orthorhombic ZnSbO3F (Pca2_1) | r2SCAN+rVV10 | mass density: 6.26 g/cc | ΔE vs. competing phases: 73 meV per atom | atomization energy per atom: 4.16 eV atom⁻¹
CuAlO2 (I-4m2) | r²SCAN | mass density: 4.08 g/cc | ΔE vs. competing phases: 157 meV per atom | atomization energy per atom: 5.42 eV atom⁻¹; vs experimental value: CuAlO2 (delafossite, R-3m): density = 5.06 g/cm³